PW91 run on 15R-ZnS, started as R3m (form 2) (remark: doubtful: it includes the strain energy of another functional's geometry) finished: total energy with respect to the R3m structure (form 1) = 0.82 meV per atom